DFT results

compound  case  functional  remark  reaction energy (electronic) [eV]  reaction free energy at 200 °C with each gas at 1 bar [eV]  reaction free energy at 300 °C with each gas at 1 bar [eV]  reaction free energy at 400 °C with each gas at 1 bar [eV]
the reaction Rh(CH2CHCH2)3(g) + 9 HCOOH(g) → Rh(s) + 18 CO(g) + 33/2 H2(g)  -  rev-vdW-DF2  this method missed its lab check, putting depositions too far uphill  21.38  1.24  -2.10  -5.47
reaction WCl5(g) + 9 SiH3Cl(g) → WSi2(s) + 7 SiCl2(g) + 27/2 H2(g)  -  rev-vdW-DF2  this method missed its lab check, putting depositions too far uphill  4.76  -2.09  -3.35  -4.63
reaction MoOCl4(g) + 2 H2(g) → Mo(s) + 1/2 O2(g) + 4 HCl(g)  -  RPBE//rev-vdW-DF2  this method missed its lab check, putting depositions too far uphill  3.04  1.96  1.73  1.52
reaction NiCp(NO)(g) + 2 SiH4(g) → NiSi2(s) + 2 C2H2(g) + CO(g) + 3 H2(g) + NH3(g)  -  rev-vdW-DF2  this method missed its lab check, putting depositions too far uphill  1.13  -1.68  -2.23  -2.79
reaction Ru(tmm)(CO)3(g) + 6 Al(CH3)3(g) → RuAl6(s) + CH3CCH(g) + 1/2 C2H2(g) + 3 CO(g) + 1/2 H2(g) + 18 CH3(g)  tmm: trimethylenemethane  rev-vdW-DF2  this method missed its lab check, putting depositions too far uphill  35.07  22.87  20.71  18.58
reaction MoH2Cp2(g) + Si2Cl6(g) + 3 H2(g) → MoSi2(s) + 2 CpH(g) + 6 HCl(g)  -  RPBE//rev-vdW-DF2  this method missed its lab check, putting depositions too far uphill  2.50  0.29  -0.18  -0.64
the reaction Ru(CH2CHCHCH2)(PhEt)(g) + 16 CH3CH2OH(g) → Ru(s) + 16 CH3CHO(g) + 12 CH4(g)  PhEt: ethylbenzene  r2SCAN+rVV10//rev-vdW-DF2  this method missed its lab check, putting depositions too far uphill  1.85  -8.22  -9.92  -11.60
reaction Ir(acac)(CO)2(g) → Ir(s) + CH3C(O)CHCCH2(g) + 1/2 CO2(g) + 3/2 CO(g) + 1/2 H2O(g)  acac: acetylacetonate  optB88-vdW//rev-vdW-DF2  this method missed its lab check, putting depositions too far uphill  2.72  0.61  0.21  -0.18
reaction 2 Ni(tmeda)Cl2(g) + 8/7 SiH3CH3(g) → Ni2Si(s) + 2 tmeda(g) + 1/7 SiCl4(g) + 8/7 CH3(g) + 24/7 HCl(g)  tmeda: tetramethylethylenediamine  r2SCAN+rVV10//rev-vdW-DF2  this method missed its lab check, putting depositions too far uphill  2.95  -0.09  -0.64  -1.20
reaction 6 Al3Ti(s) + Al(C2H5)3(g) → 6 TiC(s) + 19 Al(s) + 15/2 H2(g)  -  RPBE//rev-vdW-DF2  this method missed its lab check, putting depositions too far uphill  2.51  -2.72  -3.47  -4.23
reaction NbCl5(gas) + 13/8 Si2H6(gas) ⟶ NbSi2(solid) + 5/4 SiCl4(gas) + 39/8 H2(gas)  -  optB88-vdW//rev-vdW-DF2  this method missed its lab check, putting depositions too far uphill  -2.03  -3.69  -4.00  -4.31
reaction Co(acac)3(g) + 2 SiH2I2(g) → CoSi2(s) + 2 CH3CCH(g) + 3 CH2CO(g) + 3 CO(g) + 7/2 H2(g) + 4 HI(g)  acac: acetylacetonate  rev-vdW-DF2  this method missed its lab check, putting depositions too far uphill  14.42  3.80  1.92  0.05